We ran DFT (PBEsol) on rhombohedral HfZr4O10 (R-3m, rhombohedral) and found that its ΔHf is -3.48 eV per atom.
We ran DFT (PBEsol) on Ba3HfZr2O9 (Cmmm) and found that its ΔHf is -3.43 eV per atom.
We ran DFT (PBEsol) on Ga2AlP3 (Cm) and found that its ΔHf is -0.45 eV per atom.
We ran AM05 on SiGe (P63/mmc) and found that its ΔHf is 0.26 eV per atom.